DFT results

| formula | symmetry | system | theory | remark | result |
|---|---|---|---|---|---|
| trigonal CeAg2N2 | #164 | +2.4% biaxial strain parallel to (0001), zero out-of-plane strain | r²SCAN-L | - | density of states within about 0.2 eV of the Fermi level 0.166 states/eV per atom; energy relative to the unstrained cell 14.34 meV/atom; mean in-plane stress, positive in tension 6.581 GPa |
| cubic Mo3Cr | #225 | under 5 GPa | optB88-vdW | doubtful | mean Fermi velocity 3.516 10⁵ m/s |
| orthorhombic SbB2NAs2 | #44 | - | rev-vdW-DF2 | - | volume 15.4 Å³/atom |
| GdLa3O | P4/mmm | - | MACE-MPA-0 (machine-learned potential) | - | bulk modulus 50 GPa |
| rhombohedral Zr2LaNaO6 | #146 | - | sX-LDA | - | calculated smallest direct gap 5.453 eV |
| monoclinic BiBa2Sb3S8 | #8 | - | HSE06+D3(BJ) | - | calculated band gap 1.66 eV |
| orthorhombic Sc2SiSe | #63 | - | r2SCAN | - | volume 19.2 Å³/atom |
| triclinic C6H12S2 | #2 | - | rVV10 | - | volume 9.8 Å³/atom |
| monoclinic SnZrTeS2Se | #8 | - | HSE03 | - | calculated band gap 0.00 eV |
| orthorhombic CdGe2ZnO4 | #65 | - | r2SCAN | - | energy of formation -0.93 eV/atom |
| monoclinic W3Sr2O8 | #12 | under biaxial strain of -2.4% in the (010) plane | r2SCAN | - | volume 13.0 Å³/atom |
| AgCu4NiIn2 | Pm | - | PET-OMat-S (machine-learned potential) | - | energy of formation 0.02 eV/atom |